DFT results

zincospiroffite (Zn2Te3O8), electron transport by r2SCAN + spin-orbit coupling → Seebeck coefficient S at T = 300 K and doping concentration 1e+18 cm⁻³ -686 μV K⁻¹, Seebeck coefficient S at T = 300 K and doping concentration 1e+19 cm⁻³ -488 μV K⁻¹, Seebeck coefficient S at T = 300 K and doping concentration 1e+20 cm⁻³ -290 μV K⁻¹, Seebeck coefficient S at T = 300 K and doping concentration 1e+21 cm⁻³ -94 μV K⁻¹
ZrSc2CaO6 [R3] by DFT (r2SCAN) (remark: signs depend on the cell's orientation) → optical-phonon contribution to the Pockels tensor element r33 1.75 pm/V, optical-phonon contribution to the Pockels tensor element r11 -1.77 pm/V, optical-phonon contribution to the Pockels tensor element r51 -1.13 pm/V, optical-phonon contribution to the Pockels tensor element r22 -0.67 pm/V, optical-phonon contribution to the Pockels tensor element r13 -0.14 pm/V, optical-phonon contribution to the Pockels tensor element r41 -0.29 pm/V
WCaON2 [P1], electron transport by r2SCAN + spin-orbit coupling (remark: The undoped crystal's own electrons and holes change the coefficient by 10 μV/K or more up to 10¹⁸ per cm³ at 900 K, and the second set's often at heavier doping and lower temperature too. Those values hang on the gap, and on giving electrons and holes the same relaxation time. r2SCAN usually makes a gap too narrow. HSE06 gives these bands a gap of 1.62 eV) → peak thermoelectric power factor per relaxation time at 300 K 10 ×10¹⁰ W/(m K² s), peak thermoelectric power factor per relaxation time at 600 K 23 ×10¹⁰ W/(m K² s), peak thermoelectric power factor per relaxation time at 900 K 32 ×10¹⁰ W/(m K² s)
HfRuSb [F-43m] by DFT (r2SCAN) → maximum phonon energy 25 meV
Ag2GeS3 [Cc] by DFT (r2SCAN) → frequency of the highest polar LO mode 434 cm-1
Zn2YbAs2 [P-3m1] by r2SCAN + spin-orbit coupling (remark: The undoped crystal's own electrons and holes change the coefficient by 10 μV/K or more up to 10²¹ per cm³ at 300 K, up to 10²¹ at 600 K and up to 10²¹ at 900 K, and the second set's often at heavier doping and lower temperature too. Those values, of which some even have their sign reversed, hang on the overlap, and on giving electrons and holes the same relaxation time. r2SCAN can close a real gap. HSE06 gives these bands a gap of 0.55 eV; The holes are so heavy that they may hop rather than move in bands, which the calculation assumes) → σa/τ (undoped, 300 K) 63 ×10¹⁸ per Ω m s, σa/τ (undoped, 600 K) 110 ×10¹⁸ per Ω m s, σa/τ (undoped, 900 K) 160 ×10¹⁸ per Ω m s, undoped electrical conductivity over relaxation time along the c axis at 300 K 12 ×10¹⁸ per Ω m s, undoped electrical conductivity over relaxation time along the c axis at 600 K 18 ×10¹⁸ per Ω m s, undoped electrical conductivity over relaxation time along the c axis at 900 K 21 ×10¹⁸ per Ω m s
theta-aluminium oxide [C2/m], at 600 kelvin by DFT (r2SCAN) → κph 17 W/m·K, phonon thermal conductivity of the isotopically pure crystal 17 W/m·K, lattice thermal conductivity κL for 100 nm grains 13 W/m·K, thermal diffusivity of the lattice 4.3 mm²/s, volumetric heat capacity at constant volume 3.88 MJ/(m³ K), heat-capacity-weighted mean anharmonic linewidth relative to frequency (%) 1.6
Sn3Ag4Se8 [R-3m] by r2SCAN+rVV10 (remark: without LO-TO splitting) → top zone-centre optical mode 230 cm-1
ScGaB2O6 [R-3] by DFT (r2SCAN) → ΔEf -2.81 eV atom⁻¹
MnN2H4SO4 [Pccn] by DFT (r2SCAN) → root-mean-square displacement of Mn along one axis at 298 K 0.106 Å, root-mean-square displacement of N along one axis at 298 K 0.123 Å, root-mean-square displacement of H along one axis at 298 K 0.212 Å, root-mean-square displacement of S along one axis at 298 K 0.092 Å, root-mean-square displacement of O along one axis at 298 K 0.126 Å
full-Heusler BiPd2Y, hole carriers by r2SCAN + spin-orbit coupling (remark: The undoped crystal's own electrons and holes change the coefficient by 10 μV/K or more up to 10²¹ per cm³ at 300 K, up to 10²¹ at 600 K and up to 10²¹ at 900 K, and the second set's often at heavier doping and lower temperature too. Those values hang on the overlap, and on giving electrons and holes the same relaxation time. HSE06 gives these bands no gap) → Seebeck coefficient S at T = 300 K and doping concentration 1e+18 cm⁻³ 4 μV K⁻¹, Seebeck coefficient S at T = 300 K and doping concentration 1e+19 cm⁻³ 4 μV K⁻¹, Seebeck coefficient S at T = 300 K and doping concentration 1e+20 cm⁻³ 5 μV K⁻¹, Seebeck coefficient S at T = 300 K and doping concentration 1e+21 cm⁻³ 14 μV K⁻¹
MgBaO2 [P3121], electron transport by HSE06 + spin-orbit coupling → Seebeck coefficient S at T = 900 K and doping concentration 1e+18 cm⁻³ -532 μV K⁻¹, Seebeck coefficient S at T = 900 K and doping concentration 1e+19 cm⁻³ -336 μV K⁻¹, Seebeck coefficient S at T = 900 K and doping concentration 1e+20 cm⁻³ -155 μV K⁻¹